Calculated properties

scattering in proportion to the density of states in r²SCAN with spin-orbit coupling predicts that LaAlH6 in R-3m (temperature: 300, doping: 19) has a Seebeck coefficient with 10¹⁹ electrons per cm³ at 300 K, with scattering in proportion to the density of states of -182 μV/K and a Seebeck coefficient with 10¹⁹ holes per cm³ at 300 K, with scattering in proportion to the density of states of 363 μV/K. scattering in proportion to the density of states in r²SCAN gives ordered AuBr0.5Cl0.5 in P4_2cm, tetragonal (temperature: 300, doping: 19) a Seebeck coefficient with 10¹⁹ electrons per cm³ at 300 K, with scattering in proportion to the density of states of -252 μV/K and a Seebeck coefficient with 10¹⁹ holes per cm³ at 300 K, with scattering in proportion to the density of states of 346 μV/K. Boltzmann transport with scattering in proportion to the density of states (r²SCAN's bands fitted to HSE06's, with spin-orbit coupling) predicts that BaAgTeCl in P4/nmm, tetragonal (temperature: 300, bands: hse06, doping: 19) has a Seebeck coefficient with 10¹⁹ electrons per cm³ at 300 K, with scattering in proportion to the density of states of -144 μV/K and a Seebeck coefficient with 10¹⁹ holes per cm³ at 300 K, with scattering in proportion to the density of states of 208 μV/K. scattering in proportion to the density of states in r²SCAN gives the potassium lithium sulfide KLiS in P4/nmm, tetragonal (temperature: 300, doping: 19) a Seebeck coefficient with 10¹⁹ electrons per cm³ at 300 K, with scattering in proportion to the density of states of -138 μV/K and a Seebeck coefficient with 10¹⁹ holes per cm³ at 300 K, with scattering in proportion to the density of states of 429 μV/K. scattering in proportion to the density of states in r²SCAN with spin-orbit coupling gives AgAl2PSe2 in I-4m2, tetragonal (temperature: 300, doping: 19) a Seebeck coefficient with 10¹⁹ electrons per cm³ at 300 K, with scattering in proportion to the density of states of -104 μV/K and a Seebeck coefficient with 10¹⁹ holes per cm³ at 300 K, with scattering in proportion to the density of states of 307 μV/K.